| Formula | Symmetry | Case | Functional | Remark | Result |
|---|---|---|---|---|---|
| TaSi<sub>4</sub>C<sub>5</sub> | R3m, no. 160 | - | GGA-PBEsol | - | DOS within ~0.2 eV of E<sub>F</sub> 0.243 states/eV per atom |
| In<sub>2</sub>Ga<sub>2</sub>NAs<sub>3</sub> | Pm, no. 6 | +0.5% equibiaxial strain in (100) | LDA | - | volume per atom 22 Å3/atom |
| HfZr2S5Se | P3m1 | +4.5% shear strain between [1-100] and [11-20] | HSE06@PBE | - | calculated energy band gap 1.0 eV |
| boron nitride (BN) | - | sheet, -1% in-plane biaxial strain | GGA-PBE | - | IP 5.8 eV |
| Ruddlesden–Popper Li<sub>2</sub>SrNb<sub>2</sub>O<sub>7</sub> | I4/mmm, no. 139 | - | GGA-PBE | - | enthalpy of formation -2.7 eV per atom |
| Ca<sub>2</sub>ZrTiO<sub>6</sub> | P4/mmm, no. 123 | - | SevenNet-l3i5 (machine-learned potential) | without LO-TO splitting | maximum zone-center phonon frequency (no LO-TO splitting) 797 cm⁻¹ |
| Cs<sub>2</sub>Au<sub>2</sub>I<sub>3</sub>Cl<sub>3</sub> | Fmm2, no. 42 | - | PET-OMAD-S+D3(BJ) (machine-learned potential) | - | enthalpy of formation -1.1 eV per atom |
| WRhCd<sub>2</sub> | Fm-3m, no. 225 | - | GGA-PBEsol | - | DOS within ~0.2 eV of E<sub>F</sub> 1.914 states/eV per atom; Fermi velocity averaged over the Fermi surface 1.578 10⁵ m/s |